First-principles data

compound  space group  case  functional  remark  result
hexagonal lanthanum sesquioxide  P-3m1  Co dopant on a La site  HSE06 hybrid DFT  less sure for a partly filled d or f shell; r2SCAN misplaces the host's 4f levels; the host's gap may be too narrow; this method missed its lab check  (+/3+) charge transition level above the VBM 0.93 eV; (+/3+) charge transition level below the CBM 4.30 eV; (0/+) charge transition level above the VBM 0.99 eV; (0/+) charge transition level below the CBM 4.25 eV; (−/0) charge transition level above the VBM 2.10 eV; (−/0) charge transition level below the CBM 3.14 eV
adjacent substitutional cobalt (on the molybdenum site) and oxygen (on the sulfur site) in free-standing monolayer 2H-MoS₂  -  -  r2SCAN+rVV10  such values missed their lab check  (2−/−) charge transition level above the VBM 2.22 eV; (2−/−) charge transition level below the CBM -0.45 eV; ε(-1/-2) − E_vac -3.94 eV
sapphire (aluminum(III) oxide)  -  defect pair of a C dopant on an O site and a H interstitial defect, net spin moment: 0 μB for charge +1, 1 μB for charge 0  HISS  this method missed its lab check  (0/+) charge transition level above the VBM 3.11 eV; (0/+) charge transition level below the CBM 6.33 eV
4H-carborundum  -  defect pair of a C-on-Si antisite and a C interstitial, lowest-energy structure taken separately for each charge  r2SCAN meta-GGA  the spin is unsure; not checked against measurements  (0/+) charge transition level above the VBM 1.21 eV; pressure coefficient of ε(+1/0) − EV 4 meV/GPa; rate of change with pressure of EC − ET for the (+1/0) level -1 meV/GPa
isolated Ga atom dissolved in a-SiOₓ of composition x = 1.75  -  energetically preferred site of each cell, arithmetic mean over cells  r2SCAN meta-GGA  not checked against measurements; the glass is a bond-switching model  (0/+) charge transition level above the VBM 2.92 eV
zincite (zinc monoxide)  -  Cr dopant on a Zn site, net spin moment: 2 μB for charge +2, 3 μB for charge +1  r2SCAN meta-GGA  this method missed its lab check  (+/2+) charge transition level above the VBM 0.92 eV; (+/2+) charge transition level below the CBM 0.34 eV
α-quartz silicon(IV) oxide  -  defect pair of an Al dopant on a Si site and the O vacancy, N↑ − N↓ equivalent to 0 μB at q = +1 and 1 μB at q = 0, higher-lying local minimum at q = +1  HSE06 hybrid DFT  it has rearranged away from the named sites; one charge is never the lowest (negative U)  (0/+) charge transition level above the VBM 3.76 eV; (0/+) charge transition level below the CBM 4.06 eV
rutile titanium(IV) oxide  -  Ni dopant on a Ti site, net spin moment: 1 μB for charge +1, 0 μB for charge 0  HSE06 hybrid DFT  one charge is never the lowest (negative U); the spin is unsure; the same atoms are lower as another defect; depends on the cell's size; the host itself traps this carrier about as well  (0/+) charge transition level above the VBM 0.39 eV; (0/+) charge transition level below the CBM 3.03 eV
hafnium zirconate (HfZrO₄)  Pc  defect pair of a C dopant on an O site and a Mg dopant on a Hf site, ordered phase of the alloy, minimum-energy defect configuration at each q  DD-r2SCAN  not checked against measurements  (2−/−) charge transition level above the VBM 4.15 eV; pressure coefficient of ε(-1/-2) − EV 8 meV/GPa; rate of change with pressure of EC − ET for the (-1/-2) level 5 meV/GPa
cubic boron nitride (BN)  F-43m  Mn dopant on a B site, N↑ − N↓ equivalent to 3 μB at q = +1 and 4 μB at q = 0, higher-lying local minimum at q = +1  DD-r2SCAN  -  (0/+) charge transition level above the VBM 1.87 eV; (0/+) charge transition level below the CBM 4.81 eV
rutile GeO2  P42/mnm  W on Ge's site, net spin 1 μB at charge +1 and 2 μB at charge 0  DD-r2SCAN  -  (0/+) charge transition level above the VBM 3.82 eV; (0/+) charge transition level below the CBM 1.18 eV
galena (PbS)  Fm-3m  Ag on Pb's site  r2SCAN+rVV10 with HSE06 band edges + a hydrogenic model with r2SCAN's band mass  spin-orbit coupling matters here, and is left out; less sure for a partly filled d or f shell; this method missed its lab check  (−/0) charge transition level above the VBM 0.00 eV; (−/0) charge transition level below the CBM 0.80 eV